Computed values

We ran r2SCAN+U on CsPu(PO4)2 in P-3 and found that its 5p orbital population per Cs atom (occupied states) is 6.0, its occupied Cs 5p band center relative to the valence band maximum is -5.37 eV, its 6d orbital population per Pu atom (occupied states) is 1.5, its occupied Pu 6d band center relative to the valence band maximum is -4.28 eV, its 5f orbital population per Pu atom (occupied states) is 4.6 and its occupied Pu 5f band center relative to the valence band maximum is -2.18 eV. When MnPd6Ge in P4/mmm is calculated with r2SCAN, the magnitude of the Ge quadrupole coupling constant is 3.75 MHz and the max. NQR freq. (Ge) is 0.625 MHz. We ran r2SCAN on Ca3Zr2NbN6 in C2/m and found that its elastic constant C44 is 127 GPa, its elastic constant C55 is 127 GPa, its elastic constant C66 is 151 GPa, its elastic constant C15 is -7.5 GPa, its elastic constant C25 is 7.7 GPa and its elastic constant C35 is 0.2 GPa. We ran r2SCAN+rVV10 on CsMgPdCl6 in C2 and found that its m_h at 4° to [100] is 6.2 m₀, its hole effective mass along the b axis is 18 m₀ and its hole effective mass at 4° from the normal to the ab plane is 39 m₀. We ran r2SCAN+rVV10 shifted to the HSE06 gap on CuInGeSe4 in I-4 and found that its refractive index at 589 nm (E ⊥ c) is 3.24 and its c-axis refractive index at 589 nm is 3.37. When CoRe2O8 in P-3m1 is calculated with r2SCAN+U+rVV10, the magnitude of the Re quadrupole coupling constant is 154 MHz and the max. NQR freq. (Re) is 46.1 MHz. When Sc4Mo2Sn3C3 in C2/c is calculated with r2SCAN, the atomic volume is 16.5 A^3/atom. We ran r2SCAN on hexagonal BiPO4 in P3121 and found that its average Bader volume per Bi atom is 18.1 Å³, its average Bader volume per P atom is 2.8 Å³ and its average Bader volume per O atom is 15.7 Å³. When V2Ru5SiB2 in P4/mbm is calculated with r2SCAN, the ⟨q_Bader⟩(V) is 1.24 e, the ⟨q_Bader⟩(Ru) is -0.55 e, the ⟨q_Bader⟩(Si) is 0.67 e and the ⟨q_Bader⟩(B) is -0.21 e. We ran r2SCAN on V6Rh12Zn in R-3 and found that its ΔH_f is -0.36 eV per atom. We ran r2SCAN on BaSnO3 in R-3 and found that its shear modulus μ is 39.8 GPa, its modulus of elasticity is 106 GPa, its Poisson's coefficient ν is 0.33, its density ρ is 6.24 g/cc, its incompressibility K is 98.8 GPa and its universal elastic anisotropy (A_U) is 1.1. In experiments on BaSnO3 (Pm-3m), the Poisson's ratio is 0.22 (ceramic, 298 K, 95% dense, derived from measured E and G), the density is 7.238 g/cm³ and the bulk modulus is 145.87 GPa (ceramic, 298 K, 95% dense, derived from measured E and G). In experiments on BaSnO3 (cubic, Pm-3m), the shear modulus is 99.9 GPa (ceramic) and the Young's modulus is 244 GPa (ceramic). We ran r2SCAN on YCuZn in C2/m and found that its Zn-site V_zz is 3.65 ×10²¹ V/m², its zinc electric field gradient (EFG) asymmetry parameter is 0.28, its magnitude of the Zn quadrupole coupling constant is 10.8 MHz and its max. NQR freq. (Zn) is 3.19 MHz. We ran r2SCAN+rVV10 shifted to the HSE06 gap on Y2CClF in P3m1 and found that its calculated absorption edge offset above E_g is 0.13 eV, its direct-transition absorption onset at α = 10 × 10⁴ cm⁻¹ is 2.24 eV, its direct contribution to the absorption coefficient at 589 nm is 0.00 per μm and its maximum theoretical PV efficiency for a 0.5-micrometer-thick absorber (direct absorption only) is 18.1 %. We ran r2SCAN on CaMnPdAs2 in I-4m2 and found that its PDOS(E_F) of calcium 3d orbitals per eV per atom of Ca is 0.18, its PDOS(E_F) of manganese 3d orbitals per eV per atom of Mn is 0.52, its PDOS(E_F) of palladium 4d orbitals per eV per atom of Pd is 0.36, its PDOS(E_F) of arsenic 4s orbitals per eV per atom of As is 0.050 and its PDOS(E_F) of arsenic 4p orbitals per eV per atom of As is 0.44. When C13H14N4O4 in P-1 is calculated with r2SCAN+rVV10, the ⟨q_Bader⟩(C) is 0.36 e, the ⟨q_Bader⟩(H) is 0.17 e, the ⟨q_Bader⟩(O) is -0.87 e and the ⟨q_Bader⟩(N) is -0.91 e. When Ti5Zn3 in P4/mmm is calculated with r2SCAN, the optical dielectric constant (real part, 633 nm) is -1.4 and the ε_2 at 633 nm is 27.